Calculated properties

Calculations on Mg on Si's site next to interstitial O in β-Si3N4 (P63/m) (charge -1, spin 1/2, about Cs symmetry, nucleus: Si with 4 N at 1.72 to 1.75 Å, 2.76 Å from the atom with the most spin) with r²SCAN on HSE06 geometries (remark: the isotropic part lacks core polarization) yield a Fermi-contact hyperfine coupling a for silicon-29 of 1.45 MHz and an anisotropic HF interaction constant b for ²⁹Si (defined by A∥ = a + 2b) of -0.51 MHz.
Calculations on an O atom (bonded to 2 In and 2 Zn; 3.42 Å from the defect) at interstitial H (charge -1; as a hydroxyl; nearest metals Zn at 2.5 Å, In at 2.7 Å, Zn at 2.7 Å, Zn at 2.8 Å and In at 3.1 Å) in amorphous In-Ga-Zn oxide (In:Ga:Zn = 2:1:3) with HSE06 on r²SCAN geometries (remark: such values missed their lab check; a learned potential made the glass; metals trap two of the electrons, and in HSE06 such forms are almost never as stable as charge +1; includes a lasting rearrangement of the glass) yield a ¹⁷O NMR quadrupolar coupling parameter C_Q of -3.75 MHz.
Calculations on an O atom (neighbours Ga at 1.80 Å (which has 4 O), Zn at 2.08 Å (4 O), In at 2.12 Å (5 O)) in amorphous In-Ga-Zn oxide (In:Ga:Zn = 4:2:3) (defect-free, quenched sample 6, 1 eV broadening, energy scale calibrated to ZnO's measured peak) with r²SCAN with a full core hole (remark: such values missed their lab check; a learned potential made the glass) yield an O K-edge absorption onset at a cross section of 0.25 Mb of 531.97 eV, an E_centroid (O K-edge XAS, 528–548 eV) of 538.38 eV, an O K-edge NEXAFS peak position (1st of 3) of 534.2 eV, a hν at the 2nd of 3 O K-edge absorption maxima of 543.4 eV and an O K-edge XANES peak position (peak 3 of 3) of 546.6 eV.
With r²SCAN, we obtain for Fe solute at the Σ5(210)[001] STGB in bcc Mo (one impurity atom per 0.89 nm²) (remark: this method missed its lab check) an impurity segregation energy from substitutional solution in bulk molybdenum, energetically most favourable site (negative if bound) of -0.61 eV.
With r²SCAN+rVV10, we obtain for the etch step (*N)(*O)2Si(NH2) + HF(g) + HF(g) → (*O)2SiF(NH2) + *NH + HF(g) (HF breaking the Si-N back bond, with a second HF as the proton's relay) on a-Si2N2O (1.7 NH2 nm⁻², 3.4 OH nm⁻², 3.4 NH nm⁻²) (Si center, neighbors before reaction O (1.63 Å), O (1.64 Å), N (1.71 Å) and N (1.72 Å), scission of the 1.72 Å bond, 1.18 nm² cell) (remark: this method missed its lab check on barriers; a higher saddle may lie on the way; its edge-sharing tetrahedra may be unusually reactive; one patch of a glass that a learned potential made; one site of one small amorphous model; the saddle covers only part of the step; the surface is metastable, as it has a lower form) a barrier height ΔE‡ above the adsorbed pre-reaction complex of 1.11 eV, an ETS (relative to separated reactants) of -0.71 eV, an energy barrier for the reverse reaction, starting from an intermediate of 0.71 eV and an effective activation energy Ea,eff (largest rise from any state to any subsequent state, desorption included) of 1.26 eV.
Calculations on the reaction AsH3(g) → AsH2* + H* (dissociative adsorption; AsH2 goes to the Ga atom and H to the As atom) at two bonded surface atoms (bare Ga and bare As) on bare (110) face of GaAs with +3.0% strain parallel to the surface (surface supercell of 1.44 nm²) with transition-state theory on r²SCAN+rVV10 (remark: this method missed its lab check on barriers) yield a common logarithm of the barrier-crossing frequency per free site, in s⁻¹, from the gas at 1 Torr and 400 °C of -0.9, a common logarithm of the barrier-crossing frequency per free site, in s⁻¹, from the gas at 1 Torr and 550 °C of -0.2, a common logarithm of the barrier-crossing frequency per free site, in s⁻¹, from the gas at 1 Torr and 700 °C of 0.3, a log10 k_ads→TS (k in s⁻¹) at 400 °C of 4.6, a log10 k_ads→TS (k in s⁻¹) at 550 °C of 6.0 and a log10 k_ads→TS (k in s⁻¹) at 700 °C of 7.0.
With r²SCAN, we obtain for an In atom (bonded to 6 O; 3.56 Å from the defect) at two interstitial H from a split H2 (charge 0; as one H on metal and a hydroxyl; the metals nearest to either H are In at 1.7 Å, Zn at 2.5 Å, Ga at 2.6 Å, In at 2.6 Å and Ga at 3.0 Å) in a-InGaZnO (In:Ga:Zn = 2:1:1) (remark: such values missed their lab check, which had only other elements; a learned potential made the glass; the structure isn't a minimum in HSE06) a ¹¹⁵In C_Q of 327 MHz and an EFG tensor asymmetry of 0.34.
Calculations on an In atom (bonded to 5 O; 3.72 Å from the defect) at interstitial H (charge -1; as H on metal; nearest metals In at 1.7 Å, Zn at 1.8 Å, In at 2.1 Å, In at 3.3 Å and In at 3.4 Å) in amorphous ternary oxide containing indium and zinc in a mole ratio of 2 to 1 with LAK on r²SCAN geometries (remark: such values missed their lab check, which had only other elements; a learned potential made the glass; usually not the lowest form at this charge) yield a ¹¹⁵In C_Q of -163 MHz.
Calculations on Ni substituting for La in hexagonal La2O3 (μ_tot(q = +2) = 5 μB, μ_tot(q = +1) = 4 μB) with r²SCAN (remark: the same atoms are lower as another defect; the spin is unsure; such energies were too low in their lab check) yield a vertical transition energy for radiative electron capture, initial charge state +2 of 3.63 eV.
With r²SCAN+rVV10, we obtain for rock salt Zn0.67Mg0.33O with Se on 4.17% of the anion sites (zero external stress, random alloy modelled by one Zn32Mg16O46Se2 SQS) an ECN(Zn) of 5.6, a mean bond distance of Zn to its bonded neighbours of 2.138 Å, an ECN(Mg) of 6.0, a mean bond distance of Mg to its bonded neighbours of 2.115 Å, an ECN(O) of 5.8 and a mean bond distance of O to its bonded neighbours of 2.124 Å.
With dielectric-dependent r²SCAN hybrid on r²SCAN geometries, we obtain for Si_Ga substitutional defect at a 30° Shockley partial with P core in GaP (gallium phosphide) (F-43m) (Burgers vector 1/6⟨112⟩, line along ⟨110⟩, glide plane (111), core structure: glide set, with its core atoms paired along the line, one defect per 15.4 Å of line) (remark: the same calculation in r2SCAN missed its lab check in Si; the core shifts or is rebuilt, so it depends on the defects' spacing; includes the potential of a charged line, which depends on the cell) a defect–dislocation interaction energy at EF = Eg/2 above the VBM, attraction counted as positive, charge -1 at the core and +1 in bulk of 0.47 eV.
Calculations on Mn substituting for Hf in HfSiO4 (I41/amd) (μ_tot(q = -1) = 4 μB, μ_tot(q = -2) = 5 μB) with r²SCAN (remark: such energies were too low in their lab check) yield a vertical transition energy for radiative electron capture, initial charge state -1 of 2.20 eV, a vertical photoionization energy for electron emission from charge state -2 of 4.52 eV, a vertical emission energy for radiative hole capture at charge state -2 of 1.47 eV and an E_abs for hole photoemission to the valence band from q = -1 (vertical) of 3.80 eV.
With r²SCAN+rVV10, we obtain for NbOI2-structured monolayer NbOCl2 (at +4% strain along the halogen-bridged axis with the other axis held, uniform polarization reversal at fixed lattice, s is the path length over all atoms) (remark: not checked against measurements) an energy relative to the start at s = 0.04 Å of 3.0 meV per 8-atom cell, an energy relative to the start at s = 0.09 Å of 12.3 meV per 8-atom cell, an energy relative to the start at s = 0.13 Å of 17.3 meV per 8-atom cell, an energy relative to the start at s = 0.18 Å of 10.5 meV per 8-atom cell and an energy relative to the start at s = 0.24 Å of 5.7 meV per 8-atom cell.
Calculations on RhCl(PF3)2 + HN(CH3)2 → Rh(N(CH3)2)(PF3)2 + HCl (protonolysis, gas phase) with ωB97X-D3(BJ) yield a r(Rh–Cl) of the reacting bond in the first reactant of 2.26 Å, a Mayer bond order of the reacting Rh-Cl bond in the first reactant of 0.86, a Hirshfeld charge of Rh in the first reactant of 0.13 e, a H–N bond length (reacting bond, second reactant) of 1.01 Å and a second-reactant Mayer bond order for the H–N bond that undergoes reaction of 0.98.
With r²SCAN, we obtain for a N antisite on the B site paired with O substituting for N in h-BN (P63/mmc) (at the experimental lattice constant, q = -1, point group Cs) a mean O–B distance (defect O to 2 B neighbours) of 1.377 Å, an average N–N bond length over 2 bonds to the defect N of 1.468 Å and a total magnetic moment (spin contribution) of 0 Bohr magnetons.
With DD-r²SCAN, we obtain for Mg substituting for Hf paired with H in an interstitial position in monoclinic HfO2 (P21/c) (μ_tot(q = +1) = 0 μB, μ_tot(q = 0) = 1 μB) (remark: one charge is never the lowest (negative U); one vibration describes it poorly; the host also self-traps holes; such barriers missed their lab check, and real ones can be far lower) a classical thermal barrier for hole capture from the 1D configuration-coordinate model, starting charge state 0 of 0.32 eV.
With DD-r²SCAN, we obtain for substitutional Tc in Ge (μ_tot(q = 0) = 1 μB, μ_tot(q = -1) = 0 μB) (remark: such barriers missed their lab check, and real ones can be far lower) a classical electron trapping barrier from configuration-coordinate potential energy curves, defect charge 0 before capture of 1.28 eV, a Marcus barrier for electron capture in charge state 0 of 1.55 eV, a classical thermal barrier for hole capture from the 1D configuration-coordinate model, starting charge state -1 of 0.00 eV and an Eb (Marcus), hole capture, q = -1 of 0.00 eV.
With r²SCAN, we obtain for substitutional Cl on a Si site at the C54 TiSi2(001)/bcc Ta(110) coincidence interface (substituting for Si 3.5 Å from the interface plane, one solute atom per 1.18 nm², matched at 6:15 surface cells, rotated by 10.7°, Ta strained by 1.6% and 0.2%, with a the shortest axis and c the longest) (remark: not checked against measurements; an idealized interface, with no sites tried inside the Ta) a segregation energy E_seg (zero: solute substituting in bulk TiSi2, negative: bound) of -0.70 eV.
With PBEsol on r²SCAN+rVV10 geometries, we obtain for a slab of Pca2_1 Hf0.5Zr0.5O2(111) in contact on both sides with the (111) surface of short-circuited iridium electrodes (6 cation planes thick, ordered alloy, fcc Ir strained to fit the film, abrupt single-domain model, polarization counted from cubic fluorite, with 1/2 N added for each outermost cation at its top interface, at the bottom electrode) (remark: the same calculation in r2SCAN+rVV10 missed its lab check; includes any change in the interface's bonding) a change in electron Schottky barrier height on polarization reversal (P away from minus toward the electrode) of -0.16 eV.
With ωB97X-D3(BJ), we obtain for the reactant complex of the gas-phase protolysis TaH3Cp2 + HI → TaH3CpI + CpH (singlet state) a Ta-C bond length (bond that breaks during the reaction) of 2.38 Å, a bond order (Mayer) of the Ta–C bond broken on going from reactants to products of 2.06, a H-I bond length (bond that breaks during the reaction) of 1.67 Å, a bond order (Mayer) of the H–I bond broken on going from reactants to products of 0.79, a r_Ta–I (bond formed during the reaction) of 4.30 Å and a tantalum-iodine bond order from Mayer analysis for the bond that the reaction forms of 0.10.
Calculations on a 180° ferroelectric domain wall lying in the (11-20) plane of wurtzite Al0.667Lu0.333N (armchair inversion domain boundary, single random configuration of 240 sites) with r²SCAN on r²SCAN+rVV10 geometries (remark: not checked against measurements) yield a domain wall energy density of 226 mJ/m² and a mean areal energy barrier for flat-wall motion over one step of 168 mJ/m².
With DD-r²SCAN, we obtain for substitutional Bi paired with N in an interstitial position in Si (μ_tot(q = +2) = 0 μB, μ_tot(q = +1) = 1 μB) a (+2/+1) thermodynamic transition level above the valence band edge of 0.08 eV and a (+2/+1) thermodynamic transition level below the conduction band edge of 1.07 eV.
With RPBE//rev-vdW-DF2, we obtain for (CH3)3CNH2 adsorbed on CH2CHCH2-precovered Rh(111) with 3.0 CH2CHCH2 per nm² (A = 1.01 nm²) (remark: the same calculation in rev-vdW-DF2 missed its lab check on clean surfaces; the layer rearranges into a higher form than its reference, and a lower one may exist) an E_ads (negative if bound) of 1.03 eV and a change in adsorption energy relative to the clean surface (positive = weaker binding) of 1.34 eV.
Calculations on an H atom (of a hydroxyl; nearest O at 0.970 and 2.73 Å; its O has Ga at 1.90 Å (which has 4 O), In at 2.25 Å (6 O), Zn at 2.25 Å (5 O)) at an O vacancy holding two H (charge +2; as one H on metal and a hydroxyl; the missing O was bonded to 1 In, 2 Ga and 1 Zn; nearest metals Ga at 1.8 Å, Ga at 2.3 Å, In at 2.4 Å, Zn at 2.8 Å and Ga at 3.4 Å) in a-InGaZnO (In:Ga:Zn = 2:3:1) with HSE06 on r²SCAN geometries (remark: such values missed their lab check, which had only other elements; a learned potential made the glass) yield a nuclear quadrupole coupling constant C_Q of ²H of 0.290 MHz and an EFG tensor asymmetry of 0.02.
Calculations on Sr/Zr co-substituted wurtzite GaN with cation-site fractions of 4.17% Sr and 4.17% Zr (zero stress, one Ga44Sr2Zr2N48 SQS supercell, coherent switching path through the planar layered-hexagonal structure) with LDA (remark: the same calculation in r2SCAN+rVV10 missed its lab check; real films switch at far lower fields) yield an intrinsic coercive field from the maximum slope of the switching path, forward of 36.7 MV/cm and a backward intrinsic coercive field (maximum-slope estimate from the switching path) of 35.5 MV/cm.
With HSE06, we obtain for H interstitial near SiO2 on both polar faces of Al0.25Ga0.75N (N-face (000-1) Al0.25Ga0.75N/SiO2 interface 2, 2.6 Å on the Al0.25Ga0.75N side, bonded to 1 N in charge state +1, to 3 Al in charge state -1) (remark: one site in one model; its depth differs with its charge; this method missed its lab check; includes rebonding) a mass-weighted atomic displacement on charge capture or emission, ΔQ (+1/-1) of 9.5 amu^½ Å.
With HSE06, we obtain for Zr substituting for Si paired with a native O interstitial in quartz (SiO2) (P3221) (most stable configuration of each charge state) (remark: not checked against measurements) a formation energy relative to the unstrained crystal at -1.5% hydrostatic volume strain, defect charge 0 of 96 meV, a formation energy relative to the unstrained crystal at +1.5% hydrostatic volume strain, defect charge 0 of -87 meV, a strain-induced shift in formation energy under -2% in-plane biaxial strain on (001), charge state q = 0 of 202 meV, a strain-induced shift in formation energy under +2% in-plane biaxial strain on (001), charge state q = 0 of -166 meV, a change in defect formation energy at -1% strain under uniaxial stress along [100] for charge state 0, most favorable orientation of 22 meV and a change in defect formation energy at +1% strain under uniaxial stress along [100] for charge state 0, most favorable orientation of -64 meV.
Calculations on V_O with 2 N substituting for 2 adjacent O, near the amorphous Al2O3/amorphous InGaZnO4 interface (within non-crystalline InGaZnO4, 2.4 Å from interface no. 1) with HSE06 (remark: one site in one model; shallow levels aren't counted; involves a charge at which two N have bonded as N2 or its anion; a nearby site is lower; a lower state of another sort isn't counted; the defect moves or rebonds away from this site; includes a wider rearrangement of the stack) yield a stable charge state at the VBM of amorphous InGaZnO4 of 6 e.
With TASK, we obtain for C_Si + H near the 4H-SiC/SiO2 interface (polar faces) (interface 2 (SiO2 on the carbon face, (000-1), of 4H-SiC), 1.4 Å into the 4H-SiC) (remark: one site in one model; one charge is only metastable; includes a wider rearrangement of the stack; its depth differs with its charge; the same calculation in HSE06 missed its lab check) a +2/+1 CTL referenced to the 4H-SiC VBM of -0.90 eV.
Calculations on the P63mc phase of GaN incorporating 1.2×10²¹ Bi atoms per cm³ in place of 2.78% of its N atoms (neutral dopants on a regular lattice, r2SCAN cell of the dopant-free crystal, SOC off) with LAK on r²SCAN geometries (remark: not checked against measurements) yield a calculated Ē(Bi p, gap) − EV of 1.15 eV, a calculated low-energy edge of the Bi p gap level, E − EV of 0.76 eV, a calculated E_top(Bi p gap level) − E_VBM of 1.63 eV, an occupation of the in-gap Bi p state of 100 % and a percentage of the Bi p defect level within the gap projected onto Bi of 34 %.
Calculations on zinc blende AlN with Sr on 16.7% of the cation sites and Si on 16.7% of the cation sites (stress-free, one quasi-random Al32Sr8Si8N48 cell) with r²SCAN+rVV10 (remark: not checked against measurements) yield an a-axis lattice parameter of 4.516 Å.
With LAK on r²SCAN geometries, we obtain for an O atom (bonded to 4 In; 2.61 Å from the defect) at an O vacancy holding two H (charge 0; as two H on metals; the missing O was bonded to 3 In and 1 Zn; nearest metals In at 2.2 Å, Zn at 2.2 Å, In at 2.3 Å, In at 2.5 Å and Ga at 3.2 Å) in a-InGaZnO (In:Ga:Zn = 4:1:1) (remark: such values missed their lab check; a learned potential made the glass) a ¹⁷O NMR quadrupolar coupling parameter C_Q of 1.72 MHz.